First-principles data

compound	system	functional	result
reactant complex of the gas-phase abstraction Ru(acac)3 + CH3 → Ru(CH3C(O)CHC(CH2)O)(acac)2 + CH4	triplet; acac: acetylacetonate	ωB97X-D3(BJ)	entropy at 298 K and 1 bar relative to the separated reactants -104.8 J/(mol K); total Hirshfeld charge on the first reactant's atoms 0.01 e; net spin population on the first reactant's atoms 1.03
an intermediate of the gas-phase ligand exchange Ta(N(CH3)2)5 + BH3 → TaH(N(CH3)2)4 + BH2N(CH3)2	singlet, with both the old and the new bonds	ωB97X-D3(BJ)	entropy at 298 K and 1 bar relative to the separated reactants -167.2 J/(mol K); Ta-B distance (additional bond between the two reactants) 2.62 Å; Ta-B Mayer bond order (additional bond between the two reactants) 0.25; total Hirshfeld charge on the first reactant's atoms 0.26 e
product complex for the gas-phase ligand-exchange reaction WO(CH₃)₃Cl + Al(CH₃)₃ → WO(CH₃)₄ + Al(CH₃)₂Cl	singlet	ωB97X-D3(BJ) (ωB97X-V for some structures)	entropy at 298 K and 1 bar relative to the separated reactants -199.2 J/(mol K)
encounter complex in the gas-phase protolytic reaction of Ti(CH₃O)₂Br₂ with CH₃OH yielding Ti(CH₃O)₃Br and HBr	singlet	ωB97X-D3(BJ)	entropy at 298 K and 1 bar relative to the separated reactants -174.5 J/(mol K); total Hirshfeld charge on the first reactant's atoms -0.20 e